DFT results

- GB diffusion of Ta in bcc Mo (along the Σ5(210)[001] STGB): PBEsol (remark: the same calculation in r2SCAN missed its lab check; may depend on the cell's width) Q along [001] (formation + migration) 2.64 eV, Q along [1-20] (formation + migration) 3.80 eV, activation energy in the easiest direction minus the bulk value -1.65 eV, minimum Qgb plus segregation energy, relative to lattice diffusion -1.78 eV
- Zr diffusion in fcc Cu along the Σ3 (112) symmetric tilt grain boundary with tilt axis [1-10]: PBEsol (remark: the same calculation in r2SCAN missed its lab check) Q along [1-10] (formation + migration) 1.19 eV, Q along [11-1] (formation + migration) 1.82 eV, activation energy in the easiest direction minus the bulk value -0.48 eV, minimum Qgb plus segregation energy, relative to lattice diffusion -1.13 eV
- Ru diffusion in fcc Rh along the Σ3 (112) symmetric tilt grain boundary with tilt axis [1-10]: PBEsol (remark: the same calculation in r2SCAN missed its lab check) Q along [1-10] (formation + migration) 2.96 eV, Q along [11-1] (formation + migration) 2.96 eV
- intergranular diffusion of Ru along the Σ5 (210)[001] symmetrical tilt boundary in fcc Ir: r2SCAN (remark: this method missed its lab check) Q along [001] (formation + migration) 2.81 eV, Q along [1-20] (formation + migration) 3.26 eV
- Mo grain-boundary diffusion in the (20-21)[1-210] symmetric tilt GB of HCP Ru: r2SCAN (remark: this method missed its lab check) Q along [1-210] (formation + migration) 3.07 eV, Q along [10-1-4] (formation + migration) 4.34 eV, activation energy in the easiest direction minus the bulk value -2.19 eV, minimum Qgb plus segregation energy, relative to lattice diffusion -2.40 eV
- O diffusion along the Σ5 (310)[001] symmetric tilt grain boundary in bcc Nb: r2SCAN (remark: this method missed its lab check) Q along [001] (formation + migration) 0.48 eV, Q along [1-30] (formation + migration) 0.48 eV, activation energy in the easiest direction minus the bulk value -0.63 eV, minimum Qgb plus segregation energy, relative to lattice diffusion -0.73 eV